First-principles data

| formula | symmetry | system | method | remark | result |
|---|---|---|---|---|---|
| Ir(111), with a quarter layer of O in fcc hollows (2×2) | - | C atom (bonded to O and 2 C) of intact adsorbed hexafluoroacetylacetone (enol), coverage 0.98 per nm² | r2SCAN ΔSCF on r2SCAN+rVV10 geometries | not checked against measurements; a bond of the surface opens | core-level C 1s binding-energy shift (relative to C bonded to O and 2 C in gaseous Hhfac, 1.23, 1.43 and 1.54 Å from its heavy neighbours, after adding the adsorbate-free surface's work function) -3.33 eV; initial-state part of the C 1s shift (relative to C bonded to O and 2 C in gaseous Hhfac, 1.23, 1.43 and 1.54 Å from its heavy neighbours, after adding the adsorbate-free surface's work function) 0.72 eV; final-state (screening) part of the C 1s shift (relative to C bonded to O and 2 C in gaseous Hhfac, 1.23, 1.43 and 1.54 Å from its heavy neighbours, after adding the adsorbate-free surface's work function) -4.05 eV |
| wurtzite Al0.67Sc0.33N with Gd on 16.7% of the cation sites | - | stress-free, one quasi-random Al24Sc16Gd8N48 cell, uniform polarization reversal through the layered hexagonal structure | r2SCAN | not checked against measurements | switching barrier 120.3 meV per formula unit; energy of the reversed state relative to the start, with the dopants left in place -0.8 meV per formula unit |
| gas-phase dissociative ionization e⁻ + TeH(OMe) → Te(OMe)⁺ + H + 2 e⁻ | - | - | PBE0-D3(BJ)//ωB97X-D3(BJ) | not checked against measurements | thermochemical threshold energy at 0 K 10.84 eV |
| aqueous-phase Si–O bond scission in the SiO2 cluster model Si(OH)2F-OSi(OH)3 by CH3COOH | - | 3 additional explicit H₂O, etchant at 1 mol L⁻¹, associative reaction path | r2SCAN-D4/SMD//B3LYP-D4 | this method missed its lab check | Gibbs energy of the reactant complex relative to the separated reactants (25 °C) -1.3 kJ/mol; Gibbs energy of the first transition state relative to the separated reactants (Si-O forms, 25 °C) 31.4 kJ/mol; Gibbs energy of the first intermediate relative to the separated reactants (adduct, 25 °C) 27.7 kJ/mol; Gibbs energy of the second transition state relative to the separated reactants (H transfer, 25 °C) 59.9 kJ/mol; Gibbs energy of the second intermediate relative to the separated reactants (adduct, 25 °C) 62.3 kJ/mol; Gibbs energy of the third transition state relative to the separated reactants (Si-O breaks, 25 °C) 70.1 kJ/mol |
| polar orthorhombic (Pca21) HfO2 with Lu on 6.25% of the cation sites and Nb on 6.25% of the cation sites | - | stress-free, single Hf28Lu2Nb2O64 special quasirandom structure, lowest-barrier path found without constraints for polarization reversal in 32 formula units | r2SCAN | not checked against measurements | switching barrier 61.9 meV per formula unit |
| the gas-phase reaction Li(NH2) → Li + NH2 | - | - | a collision-limit estimate on ωB97M-V//PBE0-D3(BJ) | not checked against measurements | log10 of an upper bound on the high-pressure rate constant in s⁻¹ (200 °C) -18.2; log10 of an upper bound on the high-pressure rate constant in s⁻¹ (300 °C) -12.3; log10 of an upper bound on the high-pressure rate constant in s⁻¹ (400 °C) -8.1 |
| attack of water on Si(OH)3-OTi(OH)3 (a cluster representing titanium silicate) that breaks the Si–O bond in aqueous solution | - | neat H₂O, associative path, 3 added explicit H₂O | LC-ωPBE-D3(BJ)/SMD//B3LYP-D4 | this method missed its lab check; the change with temperature is unreliable; the metal has fewer neighbors than in many solids, so may react far more easily than its film; the metal may hold too few waters; forms with a further bridge, which can be much lower, were left out | log10 of the Eyring rate per bond in s⁻¹ (80 °C, in pure water) 1.2; log10 of the Eyring rate per bond in s⁻¹ (160 °C, in pure water) 1.6 |
| Si(100)-(2×1) with two H per dimer, one on each dimer atom | - | reaction Si-H* + RuCpEt(CO)2 → Si-Et* + RuH(C5H5)(CO)2 (RuCpEt(CO)2 = dicarbonyl(cyclopentadienyl)(ethyl)ruthenium), 1.18 nm² periodic slab model | HSE06-D3(BJ)//r2SCAN+rVV10 | not checked against measurements | reaction energy (from the separated reactants to the adsorbed products) -1.43 eV; reaction energy (from the separated reactants to the separated products) -0.87 eV; desorption energy of the gaseous product 0.56 eV |
| gaseous SnCl3(OCH2CF3) | - | name: trichloro(2,2,2-trifluoroethoxo)tin | binary-encounter-Bethe (BEB) theory on Hartree-Fock orbitals with an ωB97M-V threshold | not checked against measurements | total electron-impact ionization cross section at 12 eV 0.136 Å²; total electron-impact ionization cross section at 15 eV 1.34 Å²; total electron-impact ionization cross section at 20 eV 4.90 Å²; total electron-impact ionization cross section at 30 eV 10.9 Å²; total electron-impact ionization cross section at 50 eV 16.8 Å²; total electron-impact ionization cross section at 70 eV 18.6 Å² |
| amorphous MoO3 with 4.1 OH per nm² (a model of molybdenum's native oxide) | - | inhibitor layer of butylphosphonic acid (bound by BuPO3H2 + OH* → PC4H10O3* + H2O), 1.46 nm² cell | rev-vdW-DF2//r2SCAN+rVV10 | r2SCAN+rVV10 missed its lab check on layers' densities and losses; one patch of a glass that a learned potential made; sensitive to the site; some protons have moved | reaction energy per added molecule (from 0 to 0.7 per nm²) -0.87 eV; reaction energy per added molecule (from 0.7 to 1.4 per nm²) -0.71 eV; reaction energy per added molecule (from 1.4 to 2 per nm²) -1.05 eV; reaction energy per added molecule (from 2 to 2.7 per nm²) -0.05 eV; reaction energy per added molecule (from 2.7 to 3.4 per nm²) -0.73 eV |
| [TaO(C2H4NO2)(OH)2(H2O)] dissolved in water | - | distorted octahedral, singlet, ligand bound by 1 amine N and 1 carboxyl O; ligand, in any protonation state: glycinate | ωB97M-V/SMD//B3LYP-D4 with no outer waters | - | Wiberg bond order from Ta to the ligand's carboxyl O 0.51; Wiberg bond order from Ta to the ligand's amine N 0.37; Wiberg bond order from Ta to oxo 1.74; Wiberg bond order from Ta to hydroxide 0.86; Wiberg bond order from Ta to water 0.20 |
| HfZrO4 | Pc | Si on Hf's site, an ordered alloy, in its lowest form at each charge | HSE06 | not checked against measurements | relaxation volume (charge -1, Fermi level at the valence band top) 3.2 Å³; relaxation volume (charge -1, Fermi level at the conduction band bottom) 1.5 Å³ |
| the aqueous cleavage of the Si-O bond of SiF3-OSi(CH3)3 (a cluster model of a silylated oxide or low-k film) by water | - | 3 further explicit waters, in pure water, associative path | r2SCAN-D4/SMD//B3LYP-D4 | this method missed its lab check; a lower path may exist | Gibbs energy barrier at 25 °C (largest rise from the reactants or any minimum reached first) 67.0 kJ/mol; log10 of the Eyring rate per bond in s⁻¹ (25 °C, in pure water) 1.1 |
| clean ruthenium (0001) versus OH-terminated amorphous SiO2 (4.1 OH/nm²) | - | initial uptake of RuO4 after the inhibitor N,N-dimethylaniline (100 Pa; a layer with a one-molecule gap in each cell wherever it stays), precursor partial pressure 10 Pa | transition-state theory on rev-vdW-DF2//r2SCAN+rVV10 (no better than guessing on published processes) | this method missed its lab check on sticking probabilities; first steps on ideal surfaces, not a film's selectivity; one patch of a glass that a learned potential made; the limits are for a further step that takes 1 s or no time; the slab has a lower form; this approach missed its lab check on selectivity; uptake on Ru(0001) may be too high | lower limit of log10 of the uptake rate on Ru(0001) over that on SiO2 (150 °C) 12.2; lower limit of log10 of the uptake rate on Ru(0001) over that on SiO2 (250 °C) 10.7; lower limit of log10 of the uptake rate on Ru(0001) over that on SiO2 (350 °C) 9.6; upper limit of log10 of the uptake rate on Ru(0001) over that on SiO2 (150 °C) 24.7; upper limit of log10 of the uptake rate on Ru(0001) over that on SiO2 (250 °C) 23.1; upper limit of log10 of the uptake rate on Ru(0001) over that on SiO2 (350 °C) 21.9 |
| gaseous Co(allyl)(CO)3 | - | name: (allyl)tricarbonylcobalt | r2SCAN-D4//ωB97X-D3(BJ) | not checked against measurements | anion vertical detachment energy (the anion is rearranged) 2.15 eV |
| a-InGaZnO4 | - | reaction Ga-O + H2 → Ga-H + H-O of one molecule with one Ga-O bond, at one 1.86 Å bond picked as typical, with the attacked Ga bonded to 4 O, and the leaving O to 2 Ga, 1 Zn and 1 In at angles of 83°, 98° and 116° to the bond | r2SCAN+rVV10 | this method missed its lab check on reaction energies; a learned potential made the glass; other bonds change too; the search is unsure in glasses with a metal; reducing the cations instead may be far more favourable; the attacked bond doesn't fully break | free energy of reaction (each gas at 1 bar, 25 °C) 1.13 eV; free energy of reaction (each gas at 1 bar, 400 °C) 1.62 eV; free energy of reaction (each gas at 1 bar, 900 °C) 2.28 eV |
| α-cristobalite SiO2(101) with 4.9 single silanols per nm² | - | O atom (in Cl3H2HfO2Y; bonded to Hf and Y) of the adsorbed product of the step Y-O-H* + HfCl4 → Y-O-HfCl3* + HCl (earlier: YCp3 binds at O-H and loses Cp as CpH, then H2O replaces the grafted group's Cp with OH, releasing CpH (twice)), coverage 0.61 per nm² | HSE06 ΔSCF on r2SCAN+rVV10 geometries | not checked against measurements; one OH had gained or lost an atom beforehand, which the equation doesn't show; the product may have lower forms | core-level O 1s binding-energy shift (relative to O bonded to 2 H in gaseous H2O) -3.74 eV |
| amorphous In-Ga-Zn oxide (In:Ga:Zn = 1:3:6) | - | O atom (bonded to 1 Ga and 3 Zn; 3.69 Å from the defect) at an O vacancy holding one H (charge -1; as H on metal; the missing O was bonded to 2 Ga and 1 Zn; nearest metals Ga at 1.8 Å, Zn at 2.0 Å, Ga at 2.4 Å, Zn at 2.5 Å and Zn at 3.1 Å) | r2SCAN | such values missed their lab check; a learned potential made the glass; it may ionize in a larger cell; metals trap two of the electrons, and in HSE06 such forms are almost never as stable as charge +1 | quadrupole coupling C_Q of ¹⁷O 2.47 MHz; field-gradient asymmetry η 0.60 |
| gaseous MoO2F2⁻ | - | doublet, anion of: difluorodioxomolybdenum | ωB97X-D3(BJ) | - | zero-point energy 0.264 eV; lowest harmonic wavenumber 145 cm-1; highest harmonic wavenumber 1012 cm-1 |
| rhombohedral MoS2 | - | point defect As_S, site 3a, first shell 3 × Mo at 2.40 Å on average, μi = μi(elemental) | r2SCAN+rVV10 with HSE06 band edges | not checked against measurements | formation energy with Fermi level in mid gap 1.37 eV; most stable charge with Fermi level in mid gap -1 e |
| the reaction hfac* → CF2C(O)CHC(CF3)O* + F* on Cu(111) | - | hfac: hexafluoroacetylacetonate | rev-vdW-DF2 | this method missed its lab check | activation barrier from the adsorbed reactant 0.92 eV |
| bare Ru(0001) | - | reaction Ru(PhEt)(Et-chd) → Ru(PhEt)* + Et-chd* (Ru(PhEt)(Et-chd) = (1-ethyl-1,4-cyclohexadiene)(ethylbenzene)ruthenium) at a full inhibitor layer of 3-hexyne (bound by hexyne → C6H9* + ½ H2; 3.2 per nm²), less one molecule per cell,, 1.57 nm² cell, gas at 10 Pa | transition-state theory on rev-vdW-DF2//r2SCAN+rVV10 | not checked against measurements; from a constrained structure, not a true saddle; the final products' energy is unknown; with estimated vibrations | log10 of the net rate per site in s⁻¹, ignoring competing reactions (150 °C) -50.2; log10 of the net rate per site in s⁻¹, ignoring competing reactions (250 °C) -40.6; log10 of the net rate per site in s⁻¹, ignoring competing reactions (350 °C) -34.1 |
| loss of one H atom from adsorbed CH3NCH2 to the surface, forming CH3NCH* and H*, on Al-terminated CuAl2(001) (θ phase) | - | - | r2SCAN+rVV10//rev-vdW-DF2 | not checked against measurements | reaction energy (each species adsorbed separately) 0.93 eV |
| orthorhombic ScNiB4 | Pbam, #55 | r2SCAN-relaxed structure, c < a < b | HSE06 | - | mean Fermi velocity 4.86 ×10⁵ m/s |